Calculated properties

We ran r²SCAN on HSE06 geometries on the Fe_Ga–Zn_Ga pair in Ga1 N1 (charge 0, spin 2, about C1 symmetry, nucleus: Ga with 4 N at 1.94 to 1.97 Å, 3.2 Å from the atom with the most spin) and found that its ⁶⁹Ga quadrupolar coupling constant CQ is 11.3 MHz and its ∫(ρ↑ − ρ↓) dV over the atom's Voronoi cell is 0.016 electrons.
When the Os_Hf defect in monoclinic HfO2 (charge +1, spin 3/2, about C1 symmetry, nucleus: O with 1 Os at 1.95 Å and 2 Hf at 2.19 to 2.22 Å, 1.95 Å from the atom with the most spin) is calculated with r²SCAN on HSE06 geometries, the nuclear quadrupole coupling constant of ¹⁷O is -4.77 MHz and the ∫(ρ↑ − ρ↓) dV over the atom's Voronoi cell is 0.185 electrons.
We ran DFT-r2SCAN on interfacial Re in the Cu(111)/bcc-Ta(110) coincidence-lattice supercell (substituting on the most open Cu site, one solute atom per 0.78 nm², matched at 14:10 surface cells, rotated by 10.2°, Ta strained by 3.1% and -2.7%) (remark: not checked against measurements; an idealized interface, with no sites tried inside the Ta) and found that its segregation energy ΔE_seg from a bulk Cu substitutional site (negative if bound) is -1.48 eV.
We ran RPBE//rev-vdW-DF2 on the reaction 1/2 [Cu(Me-amd)]2(g) + 1/2 H2(g) → Cu(s) + HMe-amd(g) (HMe-amd: N,N'-dimethylacetamidine, Me-amd: N,N'-dimethylacetamidinate) (remark: this method missed its lab check, putting depositions too far uphill) and found that its ZPE-uncorrected reaction energy (electronic energies only) is -0.69 eV, its ΔrG at 200 °C, pi = 1 bar for every gas is -0.76 eV, its ΔrG at 300 °C, pi = 1 bar for every gas is -0.79 eV and its ΔrG at 400 °C, pi = 1 bar for every gas is -0.82 eV.